Simulation summary

Sr2AgAu3Sn4 (space group P-4m2) | r²SCAN | absorption of a small sphere in water (400 to 700 nm) 21 μm²/μm³ | absorption of a small sphere in water (700 to 1350 nm) 6.7 μm²/μm³
K3Ac2InS6 (space group C2/m) | r2SCAN+rVV10 | electron mass (at 5° from a) 0.51 m_e | electron mass (along b) 0.54 m_e | electron mass (at 5° from the normal to the ab plane) 1.3 m_e